hexagonal La3CuSnSe7 (space group P63), +1% (0001) biaxial strain by PBEsol0 -> calculated energy band gap 2.9 eV
cubic SrCd5 (space group F-43m) by DFT-LDA -> formation energy per atom -0.2 eV/atom
rhombohedral RuCo4NiTi2 (space group R-3m) by PET-OMat-S (machine-learned potential) (remark: without LO-TO splitting) -> ω_max(Γ) 238 cm⁻¹
monoclinic caesium uranyl chloride (Cs2UO2Cl4) (space group C2/m), +3% (010) biaxial strain by DFT (r2SCAN) -> distance from Cs to its farthest first-shell neighbor 3.856 Å, strain component in the direction normal to (010) -2.175 %
monoclinic Sb4As2TeS3 (space group Cm), [010] axis strained uniaxially by -0.8% by HSE06+D3 -> a 11.04 Å, lattice constant b 3.965 Å, c-axis length 12.77 Å, theoretical density 5.564 g/cm^3, mean nearest-neighbour (NN) spacing 2.501 Å, shortest Sb–neighbor distance in the first coordination shell 2.417 Å
triclinic C16H22Br6F2N2Sn (space group P-1) by rVV10 -> isotropic shear modulus μ (Hill approximation) 3.48 GPa, Hill-averaged Young's modulus 9.58 GPa, isotropic Poisson ratio (VRH) 0.375
monoclinic Mg3Al2P4 (space group C2/c), at a pressure of 1.5 GPa by DFT (r2SCAN) -> E_onset (α = 10 μm⁻¹) 3.133 eV, spectral reflectance at 589 nm 28.04 %, refractive index n (λ = 589 nm) 3.251, 589 nm extinction coefficient 0.002, refractive index n (λ = 193 nm) 1.669, 193 nm extinction coefficient 2.885
tetragonal Ir3Co (space group I4/mmm), uniaxial ε_[001] = +2%, ε⊥ = 0 by MACE-MPA-0 (machine-learned potential) -> ΔE vs. the undeformed cell 9.144 meV per atom, stress along the uniaxial loading direction (positive for tension) 10.44 GPa